Calculated properties

DFT-HSE06 predicts that tetragonal Ni1 Pt1 Ti1 Zn1 (I-4m2) (remark: doubtful: it includes the strain energy of another functional's geometry) has an E_form of -0.72 eV/atom.